Computed values

| Compound | System | Method | Remark | Result |
|---|---|---|---|---|
| bare (100) face of TiN | surface Ti atom (bonded to 5 N, and to Cl of the adsorbate; level with the adsorbate-free surface's top heavy atom; one of 4 alike) beside intact adsorbed SnCl4, at a coverage of 0.86/nm² | RPBE ΔSCF on r²SCAN+rVV10 geometries | its lab check passed, but had no case like this; its calibration, in a metal, may not carry over | EB(Ti 2p3/2) (EF = 0, calibrated to one experimental line) 454.99 eV |
| bare C54-TiSi2(001) | surface Ti atom (bonded to 8 Si, and to Br of the adsorbate; 0.1 Å above the adsorbate-free surface's top heavy atom; one of 2 alike) beside intact adsorbed TiBr4, coverage 0.64 per nm² | RPBE ΔSCF on r²SCAN+rVV10 geometries | its lab check passed, but had no case like this; the thin slab distorts; the surface is metastable, as it has a lower form; partly dissociated, with a bond stretched by over 18%; its calibration, in a metal, may not carry over | EB(Ti 2p3/2) (EF = 0, calibrated to one experimental line) 454.04 eV |
| (001)-oriented anatase TiO2 after surface hydroxylation (4.7 × 10¹⁴ terminal OH groups/cm²) | surface Ti atom (bonded to 5 O, and to N of the adsorbate; 1.6 Å below the adsorbate-free surface's top heavy atom; one of 2 alike) beside intact adsorbed N2H4, at a coverage of 0.78/nm² | PBEsol ΔSCF on r²SCAN+rVV10 geometries | the real surface's full reconstruction is left out; its calibration, in a metal, may not carry over; less sure for a transition metal in a compound | Ti 2p3/2 core ionization energy (relative to the vacuum level of the surface with no adsorbate, calibrated using one experimental peak) 462.96 eV |
| bare Ti(0001) slab | surface Ti atom (bonded to 9 Ti, and to C of the adsorbate; level with the adsorbate-free surface's top heavy atom) beside reacted SiMe3(NMe2) (split into C5H14NSi (on Ti) and H (on Ti)), at a coverage of 0.84/nm² | PBEsol ΔSCF on r²SCAN+rVV10 geometries | its lab check passed, but had no case like this; other products may be lower | EB(Ti 2p3/2) (EF = 0, calibrated to one experimental line) 453.69 eV; XPS chemical shift of Ti 2p3/2 from the substrate component -0.04 eV |
| monoclinic HfO2(010) slab contacted on both sides by TiN(001), with a surplus of 7.5 O atoms nm⁻² | Ti atom (bonded to 4 O at 1.75 to 2.37 Å and 3 N at 2.13 to 2.39 Å; bonded to the added N; 0.9 Å outside the electrode's outer plane) at interstitial N (in the electrode's outer plane) in a stack | LAK ΔSCF on r²SCAN geometries | atoms' shifts narrowly missed their lab check; one small model of the interface; includes a wider rearrangement of the stack | Ti 2p3/2 core-electron binding energy (CEBE) from the Fermi level, with one-line calibration to experiment 456.55 eV; Ti 2p binding energy shift with respect to the average peak position within the electrode without the defect 1.52 eV |